Computed values

Compound; Symmetry; Theory; Result
C4N6; Cmce, orthorhombic; hybrid DFT (HSE06); calculated min. direct gap 3.10 eV
(100) Ba3Ga3N5 surface; C2/c, monoclinic; DFT (r2SCAN); VBM depth below vacuum 2.04 eV
Ti3Nb2MoB4; Amm2, orthorhombic; DFT (r2SCAN); "crystallographic density Dx 6.57 g cm⁻³; formation energy ΔEcp relative to the most competing phases 32 meV atom⁻¹; cohesive energy 6.43 eV atom⁻¹; electronic DOS g(EF) 0.55 per eV per atom"
La6TaO12; R-3, rhombohedral; r²SCAN+rVV10; "crystal elongation from the Wulff construction 1.08; flatness of the crystal's equilibrium form 1; relative area of the most exposed facet family in the Wulff construction 72 %; area-averaged γ of the equilibrium crystal shape (ECS) 0.84 J/m^2; formation energy ΔEf for a 5 nm crystallite -3.457 eV atom⁻¹; ECS sphericity 0.87"